First-principles data

PBE gives a neutral vacant lithium site in Li$_{2}$PtH$_{4}$ [I4/mmm, no. 139] (supercell size: 28 atoms, reference: pure elements) (remark: doubtful: it includes the strain energy of another functional's geometry) a formation energy of 3.66 eV.

r2SCAN gives Al4SnSiO10 [Amm2] a volume of 10.1 Å³ per atom.

PBE predicts that a sheet of WSSe [Cm, no. 8] (layer count 2) (remark: doubtful) has an electron effective mass of 0.73 electron masses.

PBE+D3(BJ) predicts that a sheet of MgNSe3 [R-3] (2 layers) has a mean distance to the nearest neighbour of 2.048 Å, a height between the outermost atoms of 9.736 Å and a mean spacing of the layers of 6.381 Å.

LDA predicts that a (0001) film of Rb3Bi (about 12 Å thick) has an electron affinity of 2.36 eV.

PBE predicts that Nb2WCN2 [P3m1, No. 156] has an elastic constant C33 of 775.2 GPa, an elastic constant C44 of 227.5 GPa, a Poisson's ratio (Hill average) of 0.226, a longitudinal speed of sound in a polycrystal of 7.720 km/s, a transverse speed of sound in a polycrystal of 4.593 km/s and an elastic Debye temperature of 684.0 K.

PBEsol gives a neutral In vacancy in TlInS2-II [R-3m] (28-atom cell) a mean outward shift of the defect site's first shell of neighbours of 0.190 Å and a largest shift of a host atom of 0.195 Å.

PBEsol gives Ge substituting for B (site 2 of 3) in GaB3As3Sb [Pmm2] (1 in 12) a substitution energy of 0.88 eV.

r2SCAN predicts that ordered ZnSi$_{0.75}$Ge$_{0.25}$N$_{2}$ [P1, no. 1] has a volume of 11.1 Å³ per atom.

LDA gives ordered In$_{0.25}$Ga$_{0.25}$Al$_{0.5}$Sb [I$\bar{4}$2m, no. 121] a volume of 29.4 Å³ per atom.

PBE predicts that a neutral vacant platinum site in L10 PtPd [P4/mmm, no. 123] (32-atom simulation cell, -0.75% equibiaxial strain parallel to (001)) (remark: doubtful) has a density of states within about 0.4 eV of the Fermi level of 1.566 states/eV per atom.

PBEsol predicts that the (110) face of vacancy-ordered double perovskite Cs$_{2}$SnCl$_{6}$ (slab thickness = 3.7 Å) has an ionization energy of 7.00 eV.

PBE+D3 predicts that a neutral iodine-on-tellurium antisite defect in BiTeI [P3m1, no. 156] (supercell size: 27 atoms, reference: pure elements) (remark: doubtful: it includes the strain energy of another functional's geometry) has a formation energy of 0.36 eV.

MACE-MPA-0 (machine-learned potential) predicts that ordered Sc$_{0.25}$In$_{0.5}$Al$_{0.25}$N [Pmmm, no. 47] has a volume of 11.6 Å³ per atom.

MS2 gives Pb$_{2}$TiSnO$_{6}$ [Fm$\bar{3}$m, no. 225] a volume of 12.7 Å³ per atom.

LDA predicts that the (11-20) surface of InAl3P4 [P3m1] (9.9 Å film) (remark: doubtful: it includes the strain energy of another functional's geometry) has a surface energy of 0.88 J/m².

PBEsol predicts that an arsenic substitutional (site 1 of 2) in 4H-Ge (1 out of 32) has a lattice constant a of 4.037 Å, a lattice constant c of 13.13 Å, a mean distance from the doped site to its 4 nearest neighbours of 2.522 Å and a change in volume per atom of 0.696 %.

PBEsol gives ordered Ge$_{0.25}$Si$_{0.75}$O$_{2}$ [P$\bar{4}$, no. 81] a lattice constant a of 4.971 Å and a lattice constant c of 7.433 Å.

LDA gives a sheet of InGa$_{5}$Te$_{5}$Se [Cm, no. 8] (1-layer) (remark: doubtful: it includes the strain energy of another functional's geometry) a formation energy of -0.28 eV per atom.

r2SCAN+rVV10 predicts that a neutral vacant selenium site (site 2 of 3) in ordered SnS$_{0.5}$Se$_{1.5}$ [P3m1, no. 156] (supercell size: 24 atoms, reference: pure elements) (remark: doubtful: it includes the strain energy of another functional's geometry) has a formation energy of 1.64 eV.

r2SCAN gives germanium replacing antimony in La$_{5}$Sb$_{3}$ [P6$_{3}$/mcm, no. 193] (1 out of 12) a substitution energy of 1.07 eV.

EAM (force field) gives the (001) face of NiFe [Pmma, no. 51] (slab thickness = 12.9 Å) a surface energy of 1.57 J/m².

PBE gives nitrogen replacing oxygen (site 1 of 2) in Ti$_{3}$NiO$_{6}$ [R3, no. 146] (N doping level: 8.33%) a lattice constant a of 5.081 Å, a lattice constant c of 14.08 Å, a mean distance from the doped site to its 4 nearest neighbours of 1.937 Å and a change in volume per atom of 0.439 %.

vdW-DF2 predicts that the (001) face of Ta$_{2}$VC$_{3}$ [Immm, no. 71] (slab thickness = 18.6 Å) has a computed band gap of 0.00 eV.